TiInC (space group Pmmn) by r2SCAN => net magnetic moment μ 0.00 μB/atom
MnZnCuCaSe₄ (space group Pc) by r2SCAN => net magnetic moment μ 0.50 μB/atom
Ru<sub>2</sub>InSb<sub>5</sub> (space group P2<sub>1</sub>/c) by r2SCAN+rVV10 => net magnetic moment μ 0.00 μB/atom
K<sub>8</sub>MnGa<sub>7</sub>O<sub>16</sub>(OH)<sub>4</sub> (space group P1) by r2SCAN => net magnetic moment μ 0.00 μB/atom
ZrMoGa3 (space group Cmme) by r2SCAN => net magnetic moment μ 0.00 μB/atom
RuIrTeO<sub>6</sub> (space group P4<sub>2</sub>nm) by r2SCAN+rVV10 => net magnetic moment μ 0.00 μB/atom
Mn<sub>2</sub>SnSiO<sub>6</sub> (space group Pna2<sub>1</sub>) by r2SCAN+U+rVV10 => net magnetic moment μ 0.00 μB/atom
ScNbMoO<sub>7</sub> (space group Cm) by r2SCAN => net magnetic moment μ 0.00 μB/atom
W<sub>2</sub>NiC<sub>2</sub> (space group P6<sub>3</sub>/mmc) by r2SCAN => net magnetic moment μ 0.00 μB/atom
β-KSiH<sub>3</sub> (space group Pnma) by r2SCANh => net magnetic moment μ 0.00 μB/atom
CoSn<sub>4</sub> (space group Ccce) by r2SCAN (remark: the magnetic order is undecided) => net magnetic moment μ 0.00 μB/atom
Co<sub>3</sub>FeF<sub>12</sub> (space group P-1) by r2SCAN+U (remark: the magnetic order is undecided) => net magnetic moment μ 0.02 μB/atom
Au2AgGa (space group Pmmn) by r2SCAN => net magnetic moment μ 0.00 μB/atom
SrGaS<sub>3</sub> (space group C2) by r2SCAN => net magnetic moment μ 0.00 μB/atom
Fe<sub>3</sub>Ni<sub>2</sub>Cu<sub>3</sub> (space group P4/mmm) by r2SCAN (remark: the magnetic order is undecided) => net magnetic moment μ 1.26 μB/atom
ScCrO<sub>2</sub> (space group P2/c) by r2SCAN => net magnetic moment μ 0.00 μB/atom
Mn3MoN4 (space group Amm2) by r2SCAN => net magnetic moment μ 0.00 μB/atom
BaHfWO6 (space group Pna21) by r2SCAN => net magnetic moment μ 0.00 μB/atom
La<sub>2</sub>CuMnO<sub>5</sub> (space group P-6m2) by r2SCAN+U (remark: the magnetic order is undecided) => net magnetic moment μ 0.44 μB/atom
Li6Ba6In6NHOF36 (space group P1) by r2SCAN => net magnetic moment μ 0.00 μB/atom
Nb<sub>2</sub>CoB<sub>2</sub> (space group P4/mbm) by r2SCAN => net magnetic moment μ 0.41 μB/atom
Sm5Co7BH9 (space group P4/nmm) by revTPSS (remark: 4f moments left out; the magnetic order is undecided) => net magnetic moment μ 0.46 μB/atom
Au2MoO4 (space group P2/c) by r2SCAN => net magnetic moment μ 0.00 μB/atom
In2Sn2O5 (space group P-4m2) by r2SCAN+rVV10 => net magnetic moment μ 0.00 μB/atom